First-principles data

When Be substituting for In at the P core of the full 60° dislocation in InP in F-43m (Burgers vector 1/2⟨110⟩, line along ⟨110⟩, glide plane (111), core structure: glide set, with a 5/7 ring and a single period, one defect per 16.7 Å of line) is calculated with r²SCAN, the shortest bond length of Be at the dislocation core in the +1 charge state is 2.14 Å, the Löwdin charge on Be at the dislocation core in charge state +1 is 1.38 e, the distance of the lowest-energy site from the dislocation core centre, charge state +1 is 3.1 Å and the excess Voronoi volume of its most stable site in the clean dislocation core, for charge state +1 is -4.9 %. We ran r²SCAN on interstitial Be at the B core of the 30° Shockley partial in BAs in F-43m (Burgers vector 1/6⟨112⟩, line along ⟨110⟩, glide plane (111), core structure: glide set, with its core atoms paired along the line, one defect per 13.5 Å of line) and found that its shortest interatomic distance from Be in the bulk crystal (charge state +2) is 2.07 Å and its Löwdin charge of Be in the bulk, charge state +2 is 1.60 e.